Crystal & Symmetry & System & Method & Remark & Surface energy per unit area [J m⁻²] \\
\hline
(11-20) Bi₃Th₄PaO₁₅ surface & R3m & - & r²SCAN & - & 0.84 \\
TaMn2Fe6 & I41/amd & (001) surface & r²SCAN & - & 2.46 \\
(11-20) PtAs₂O₆ surface & P-31m & - & r²SCAN & - & 0.76 \\
(20-3) Bi₃SbTe₆ surface & P2₁/m & - & r2SCAN+rVV10 & may be polar & 0.26 \\
(110) Ba₂SrWO₆ surface & Fm-3m & - & r²SCAN & - & 0.96 \\
(010) Nb₁₂MoSn₃ surface & Pmmm & - & r²SCAN & - & 2.16 \\
Ba3Fe4Pd2As6 & I4/mmm & (103) surface & r²SCAN & - & 0.75 \\
(11-1) Hf₈C₂N₃ surface & C2/m & - & r²SCAN & - & 2.35 \\
(213) Ag₂CuAsS₄ surface & I-42m & - & r²SCAN & may be polar & 0.34 \\
(100) orthorhombic NdFeO₃ surface & - & - & r2SCAN+U & - & 1.42 \\
(311) Mn₂CuIn surface & F-43m & - & r²SCAN & - & 1.33 \\
CsFeSe2 & C2/m & (20-1) surface & r2SCAN+rVV10 & - & 0.20 \\